First-principles data

crystal & space group & theory & result \\
\hline
Sr$_3$YFe$_2$O$_8$ & Cm, monoclinic & r2SCAN+U & μ_0M_s 0.57 T \\
Bi$_3$CoO$_6$ & Cmc2$_1$, orthorhombic & r2SCAN+U & electron effective mass 6.70 m_e \\
beta-YF3-type gadolinium fluoride & - & r²SCAN & electric field gradient (EFG) V$_{zz}$ at gadolinium nuclei 13.4 ×10²¹ V/m²; EFG asymmetry parameter η at the Gd site 0.39; magnitude of the Gd quadrupole coupling constant 411 MHz; highest ν$_{NQR}$(Gd) 210 MHz \\
Tl$_3$RuO$_7$ & Pbam, orthorhombic & r²SCAN & density of states at the Fermi level with spin-orbit coupling 0.06 per eV per atom \\
Sr3Pd2P4 & C2/m & r²SCAN & shear modulus μ 43.6 GPa; Young's modulus (Y) 110 GPa; Poisson's ratio 0.26; mass density 5.13 g cm⁻³; bulk modulus 73.8 GPa; universal anisotropy 0.21 \\
C$_6$H$_{10}$ & P$\bar{1}$, triclinic & r2SCAN+rVV10 & C24 1.5 GPa; C25 0.1 GPa; C26 -0.1 GPa; C34 -0.4 GPa; C35 -0.6 GPa; C36 0.4 GPa \\
CaAu6Al & P4/mmm & r²SCAN & calcium 3d density of states at the Fermi energy per eV per calcium atom 0.35; gold 5d density of states at the Fermi energy per eV per gold atom 0.10; aluminum 3p density of states at the Fermi energy per eV per aluminum atom 0.56 \\
Mg$_5$Ir$_2$ & P6$_3$/mmc, hexagonal & r²SCAN & free-carrier plasma energy without interband screening 3.55 eV; minimum Drude plasma frequency over polarization directions 2.75 eV; lowest plasmon energy 13.08 eV; Q$_{LSP}$ (−ε′/ε″) at 633 nm 0.29; opaque-surface solar absorptance α$_{sol}$ 40 %; T$_{lum}$ (film thickness 10 nm) 27 % \\
CsPuVCl$_6$ & P312, trigonal & r2SCAN+U+rVV10 shifted to the HSE06 gap & static index of refraction (electronic only) 1.61; ion-clamped dielectric constant 2.60; RI at 589 nm 1.63; long-wavelength Δn 0.024; refractive-index anisotropy at 589 nm 0.027; ν$_d$ 51 \\
Rb$_2$TeBr$_2$Cl$_4$ & I4/m, tetragonal & r2SCAN+rVV10 & C16 -0.5 GPa \\
ThB$_{12}$H$_{12}$ & Cc, monoclinic & r²SCAN & electron effective mass 4.50 m_e \\
SrCa$_7$Mn$_6$Ti$_2$O$_{23}$ & P1, triclinic & HSE06 & magnitude of the largest Mn magnetic moment within atomic spheres 3.21 Bohr magnetons \\
Sc$_2$Pd$_5$Zn & Pbam, orthorhombic & r²SCAN & imaginary part of the dielectric constant due to interband transitions at 3 eV 17; imaginary part of the dielectric constant due to interband transitions at 5 eV 8.2 \\
FeNiGaAl & Pmmm, orthorhombic & r²SCAN & imaginary part of the dielectric constant due to interband transitions at 0.5 eV 48; imaginary part of the dielectric constant due to interband transitions at 0.75 eV 64; imaginary part of the dielectric constant due to interband transitions at 1 eV 50; imaginary part of the dielectric constant due to interband transitions at 1.25 eV 35; imaginary part of the dielectric constant due to interband transitions at 1.5 eV 34; imaginary part of the dielectric constant due to interband transitions at 2 eV 19 \\
Sc$_6$Ni$_5$Ge & Immm, orthorhombic & r²SCAN & Ge 4p orbital occupancy per atom 3.4; occupied Ge 4p band center relative to the Fermi level -3.01 eV \\
Ca2TaPt4Ga3 & P-4m2 & r²SCAN & volume-specific absorption cross-section σ$_{abs}$/V of a small sphere in H₂O (400–700 nm) 19 μm²/μm³; volume-specific absorption cross-section σ$_{abs}$/V of a small sphere in H₂O (700–1350 nm) 5.7 μm²/μm³ \\
BaAu$_2$F$_{12}$ & P$\bar{4}$3m, cubic & r²SCAN & atomic volume 18.0 Å^3/atom \\
Rb2KTlCl4 & P2/m & r2SCAN+rVV10 & Tl 6p orbital occupancy per atom 0.8; Cl 3p orbital occupancy per atom 5.7; mean energy of the filled chlorine 3p states measured from the valence band edge -1.41 eV \\
LiAg$_2$Br$_2$Cl & Cmc2$_1$, orthorhombic & r2SCAN + SOC & SOC-corrected r2SCAN band gap 2.47 eV \\
Rb2BeCl4 & P21/m & r2SCAN+rVV10 & NN Be–Cl separation 2.02 Å; NN Rb–Cl separation 3.17 Å \\
Y2ScRhGa3Sn2 & Amm2 & r²SCAN & imaginary part of the dielectric constant due to interband transitions at 3 eV 18; imaginary part of the dielectric constant due to interband transitions at 5 eV 8.6 \\
L21 Ru$_2$MnSi & - & r²SCAN & shear modulus μ 144 GPa; Young's modulus (Y) 364 GPa; Poisson's ratio 0.26; mass density 9.30 g cm⁻³; bulk modulus 258 GPa; universal anisotropy 0.04 \\
ZrSbS$_4$ & C2/m, monoclinic & r2SCAN+rVV10 & free-carrier plasma energy without interband screening 2.90 eV; minimum Drude plasma frequency over polarization directions 1.06 eV; lowest plasmon energy 1.13 eV; threshold photon energy ħω_ib for interband absorption 1.23 eV; width of the transparency window above the plasmon 0.10 eV; opaque-surface solar absorptance α$_{sol}$ 69 % \\
α-Ta$_3$P & - & r²SCAN & avg. Bader charge (Ta) 0.60 e; avg. Bader charge (P) -1.79 e \\